Within r²SCAN, wz-GaN:Mg,Mo with 25% Mg and 8.33% Mo as percentages of all cation sites (zero stress, one Ga32Mg12Mo4N48 special quasirandom structure (SQS), single-domain) (remark: the same calculation in r2SCAN+rVV10 missed its lab check; the gap is narrow, which makes responses unsure) is found to have a piezoelectric constant d33 of 4.9 pm/V, a piezoelectric constant d31 of -2.0 pm/V, a piezoelectric constant d15 of -3.0 pm/V and a piezoelectric constant d33,f of a clamped film (along c) of 3.57 pm/V.

wz-GaN:Zn,Hf with 8.33% Zn and 8.33% Hf as percentages of all cation sites (zero stress, one Ga40Zn4Hf4N48 special quasirandom structure (SQS), single-domain) was studied in r²SCAN (remark: the same calculation in r2SCAN+rVV10 missed its lab check), where its piezoelectric constant d33 equals 4.7 pm/V, its piezoelectric constant d31 equals -2.1 pm/V, its piezoelectric constant d15 equals -3.0 pm/V and its piezoelectric constant d33,f of a clamped film (along c) equals 3.34 pm/V.

Within r²SCAN, wz-Al0.67Sc0.33N:Mg,Ti with 4.17% Mg and 4.17% Ti as percentages of all cation sites (zero stress, one Al28Sc16Ti2Mg2N48 special quasirandom structure (SQS), single-domain) (remark: the same calculation in r2SCAN+rVV10 missed its lab check) is found to have a piezoelectric constant d33 of 25.8 pm/V, a piezoelectric constant d31 of -9.1 pm/V, a piezoelectric constant d15 of -2.1 pm/V and a piezoelectric constant d33,f of a clamped film (along c) of 13.39 pm/V.

cation–anion codoped Pca2₁ HfO2 (Al on 3.12% of cation sites, F on 1.56% of anion sites) (σ = 0, Hf31AlO63F SQS (one configuration), monodomain, direction 1 = longest axis, direction 3 = +P defined from the fluorite structure) was studied in GGA-PBEsol (remark: not checked against measurements), where its piezoelectric constant d33 equals -1.9 pm/V, its piezoelectric constant d31 equals -3.6 pm/V, its piezoelectric constant d32 equals -1.9 pm/V, its piezoelectric constant d15 equals -3.7 pm/V, its piezoelectric constant d24 equals 7.2 pm/V and its piezoelectric constant d33,f of a clamped film (along c) equals -3.52 pm/V.

Within GGA-PBEsol, lanthanum- and titanium-doped Pca2_1 Hf0.5Zr0.5O2 with the two dopants on 6.25% and 3.12% of the cation sites respectively and 1.56% of the O sites vacant for charge compensation (σ = 0, Zr15Hf14La2TiO63 SQS (one configuration), monodomain, direction 1 = longest axis, direction 3 = +P defined from the fluorite structure) (remark: not checked against measurements) is found to have a piezoelectric constant d33 of -2.5 pm/V, a piezoelectric constant d31 of -3.0 pm/V, a piezoelectric constant d32 of -2.8 pm/V, a piezoelectric constant d15 of -4.2 pm/V, a piezoelectric constant d24 of 9.3 pm/V and a piezoelectric constant d33,f of a clamped film (along c) of -4.34 pm/V.

wurtzite-type Al0.75Sc0.25N substituted with beryllium on 18.8% of the cation sites and compensating nitrogen vacancies on 6.25% of the nitrogen sites (zero stress, one Al27Sc12Be9N45 special quasirandom structure (SQS), single-domain) was studied in HSE (remark: the same calculation in r2SCAN+rVV10 missed its lab check), where its piezoelectric constant d33 equals 27.7 pm/V, its piezoelectric constant d31 equals -9.8 pm/V, its piezoelectric constant d15 equals -1.0 pm/V and its piezoelectric constant d33,f of a clamped film (along c) equals 14.41 pm/V.

wurtzite GaN with Sb on 25% of the cation sites (stress-free, one quasi-random Ga36Sb12N48 cell, single domain) was studied in HSE (remark: the same calculation in r2SCAN+rVV10 missed its lab check; functionals disagree widely), where its piezoelectric constant d33 equals -1.7 pm/V and its piezoelectric constant d33,f of a clamped film (along c) equals -0.76 pm/V.

vacancy-compensated La-doped Pca2₁ ZrO2, La on 6.25% of cation sites and vacancies on 1.56% of O sites (σ = 0, Zr30La2O63 SQS (one configuration), monodomain, direction 1 = longest axis, direction 3 = +P defined from the fluorite structure) was studied in r²SCAN (remark: not checked against measurements), where its piezoelectric constant d33 equals -2.0 pm/V, its piezoelectric constant d31 equals -4.1 pm/V, its piezoelectric constant d32 equals -3.3 pm/V, its piezoelectric constant d15 equals -5.3 pm/V, its piezoelectric constant d24 equals 8.4 pm/V and its piezoelectric constant d33,f of a clamped film (along c) equals -4.28 pm/V.

polar orthorhombic (Pca21) HfO2 with Er on 12.5% of the cation sites and compensating vacancies on 3.12% of the O sites (stress-free, one quasi-random Hf28Er4O62 cell, single domain, axis 1 the long one and 3 along the polarization as counted from fluorite) was studied in DFT-LDA (remark: not checked against measurements), where its piezoelectric constant d33 equals -1.8 pm/V, its piezoelectric constant d31 equals 3.4 pm/V, its piezoelectric constant d32 equals -3.2 pm/V, its piezoelectric constant d15 equals 5.4 pm/V, its piezoelectric constant d24 equals 10.7 pm/V and its piezoelectric constant d33,f of a clamped film (along c) equals -1.78 pm/V.

Within DFT-LDA, w-Al0.67Sc0.33N:(Mg,O) with Mg substituting 4.17% of cations and O substituting 4.17% of anions (zero stress, one Al30Sc16Mg2N46O2 special quasirandom structure (SQS), single-domain) (remark: the same calculation in r2SCAN+rVV10 missed its lab check) is found to have a piezoelectric constant d33 of 48.8 pm/V, a piezoelectric constant d31 of -16.7 pm/V, a piezoelectric constant d15 of -2.3 pm/V and a piezoelectric constant d33,f of a clamped film (along c) of 19.99 pm/V.

wz-GaN:Mg,Ge with 4.17% Mg and 4.17% Ge as percentages of all cation sites (zero stress, one Ga44Mg2Ge2N48 special quasirandom structure (SQS), single-domain) was studied in r2SCAN+rVV10 (remark: this method missed its lab check), where its piezoelectric constant d33 equals 2.8 pm/V, its piezoelectric constant d31 equals -1.5 pm/V, its piezoelectric constant d15 equals -3.3 pm/V and its piezoelectric constant d33,f of a clamped film (along c) equals 2.08 pm/V.

substoichiometric polar Pca2_1 Hf0.5Zr0.5O2 with uncompensated oxygen vacancies occupying 4.69% of the O sublattice (σ = 0, Hf16Zr16O61 SQS (one configuration), monodomain, direction 1 = longest axis, direction 3 = +P defined from the fluorite structure) was studied in DFT-LDA (remark: not checked against measurements), where its piezoelectric constant d33 equals -6.1 pm/V, its piezoelectric constant d31 equals 0.1 pm/V, its piezoelectric constant d32 equals -1.9 pm/V, its piezoelectric constant d15 equals -1.4 pm/V, its piezoelectric constant d24 equals 8.1 pm/V and its piezoelectric constant d33,f of a clamped film (along c) equals -6.82 pm/V.